Simulation summary

1. the gas-phase dissociative electron attachment e⁻ + Co(C2Me2)(CO)(NO) → Co(C2Me2)(CO)⁻ + NO, C2Me2: 2-butyne: r2SCAN-D4//ωB97X-D3(BJ) (remark: not checked against measurements; a ground state's spin is unsure) thermochemical threshold at 0 K 1.81 eV
2. the aqueous cleavage of the Ge-H bond of GeH(GeH3)F-H (a cluster model of germanium) by water, 3 further explicit waters, in pure water, associative path: ωB97M-V/C-PCM//B3LYP-D4 (remark: this method missed its lab check; the change with temperature is unreliable; ωB97M-V's barriers for Ge and SiGe are far above those from measured etch rates) per-bond log10 TST rate (rate in s⁻¹) in water alone at T = 80 °C -10.7, per-bond log10 TST rate (rate in s⁻¹) in water alone at T = 160 °C -8.0
3. InGaZnO4 in a low-density amorphous state at 5.53 g/cm³, O atom (neighbours In at 2.03 Å (which has 6 O), In at 2.04 Å (5 O), In at 2.19 Å (5 O)), quenched sample no. 4, free of defects, convolved with a 1 eV broadening function, energies calibrated on the observed peak of ZnO: LAK with a full core hole on r2SCAN geometries (remark: not checked against measurements; a learned potential made the glass) maximum cross-section σ_max of the 1st of 5 O K-edge absorption peaks 0.63 Mb, σ_abs at O K-edge peak 2 of 5 0.62 Mb, absolute height of the 3rd of 5 oxygen K-edge absorption peaks 0.71 Mb, maximum cross-section of the 4th of 5 peaks in the O K-edge absorption spectrum 0.73 Mb, maximum cross-section of the 5th of 5 peaks in the O K-edge absorption spectrum 0.29 Mb
4. amorphous Ga2O3, O atom (neighbours Ga at 1.84 Å (which has 4 O), Ga at 1.87 Å (4 O), Ga at 2.08 Å (5 O); 3.33 Å from the defect) at an O vacancy (charge +2; the missing O was bonded to 3 Ga; nearest metals Ga at 2.2 Å, Ga at 2.3 Å, Ga at 2.7 Å, Ga at 3.3 Å and Ga at 3.8 Å): r²SCAN (remark: not checked against measurements; a learned potential made the glass; without the cell's charged background, about 0.2 eV higher per unit of positive charge; with the core hole its sign may differ) ΔE_B(O 1s, initial state) with respect to the pristine-film O average 0.30 eV, initial-state ΔBE(O 1s) vs. the same atom without the defect 1.02 eV
5. gas-phase electron-impact dissociative ionization e + MoO2 → MoO⁺ + O + 2e: PBE0-D3(BJ)//ωB97X-D3(BJ) (remark: not checked against measurements; a ground state's spin is unsure) thermochemical threshold at 0 K 13.79 eV
6. 3-layer stack of GaSe in AbbA CaaC AccA stacking, anion positions in capital letters, lowest atomic plane first: rev-vdW-DF2 (remark: not checked against measurements) valence band maximum with respect to the top-surface vacuum level -5.514 eV, CB edge position vs. top vacuum level -4.355 eV
7. MoSi2 (space group I4/mmm), free-standing 1.17 nm thick (001) film, 9 atomic layers, both faces Si-terminated and cut 1.29 Å above the next Mo layer, with 9.7 H atoms/nm² adsorbed in an ordered layer on the top face, 300 K, current along [110]: r²SCAN (remark: not checked against measurements) ballistic Landauer conductance per unit width at μ − E_F = -0.2 eV 5.38 G₀/nm, ballistic Landauer conductance per unit width at μ − E_F = -0.1 eV 5.46 G₀/nm, ballistic Landauer conductance per unit width at μ − E_F = +0.1 eV 5.33 G₀/nm, ballistic Landauer conductance per unit width at μ − E_F = +0.2 eV 5.10 G₀/nm
8. HfZrO4 (space group Pc), Mn on Hf's site, net spin 4 μB at charge -1 and 5 μB at charge -2: r²SCAN (remark: this method missed its lab check) (−/2−) charge transition level above the VBM 2.35 eV, (−/2−) charge transition level below the CBM 2.11 eV
9. Ti(CH3CH(CH3)O)4 adsorbed on N/Ti-terminated TiN(100): optB88-vdW//rev-vdW-DF2 (remark: the same calculation in rev-vdW-DF2 missed its lab check on binding energies) adsorption Gibbs free energy ΔG_ads(T, p) at T = 200 °C and p = 10 Pa, harmonic approximation -2.50 eV, adsorption Gibbs free energy ΔG_ads(T, p) at T = 300 °C and p = 10 Pa, harmonic approximation -2.11 eV, adsorption Gibbs free energy ΔG_ads(T, p) at T = 400 °C and p = 10 Pa, harmonic approximation -1.72 eV
10. amorphous In-Ga-Zn-O (In:Ga:Zn = 2:1:2), O atom (bonded to 1 In, 1 Ga and 2 Zn; to 1 Ga and 2 Zn without the defect; 2.54 Å from the defect) at interstitial H (charge -1; as H on metal; nearest metals Zn at 1.6 Å, Zn at 1.7 Å, Ga at 2.8 Å, Zn at 3.3 Å and Ga at 3.3 Å): r²SCAN (remark: such values missed their lab check; a learned potential made the glass; usually not the lowest form at this charge) C_Q(¹⁷O) -3.13 MHz, η_Q 0.82
11. the fcc Rh(111) / 7 atomic planes of Ti-terminated rock-salt TiN(111) / fcc Rh(111) junction, listed from the bottom up, matched at 9:7:9 surface cells, strained by up to 1.2%, each crystal's close-packed rows turned from the last one's by 19° then 19°, the two leads twinned: PBEsol + Landauer transport (remark: the same calculation in r2SCAN missed its lab check on sharp joins of pure metals; an idealized interface) area-normalized resistance 1.56 fΩ m², mean electron reflection probability 77.2 %, areal Landauer conductance 0.4966 ×10¹⁵ S/m²
12. hydroxylated monoclinic ZrO2(-111), with 4.5 bridging OH per nm², tetrakis(dimethylamido)hafnium adsorbed on a full inhibitor layer of butylphosphonic acid (bound by BuPO3H2 + OH* → PC4H10O3* + H2O; 4.5 per nm²), less one molecule per cell,, 1.33 nm² cell, gas at 10 Pa: transition-state theory on HSE06-D3(BJ)//r2SCAN+rVV10 (remark: not checked against measurements; the reference layer relaxed to a lower form; with estimated vibrations) log10 θ_eq of the intact molecule at 250 °C, neglecting reactions -7.4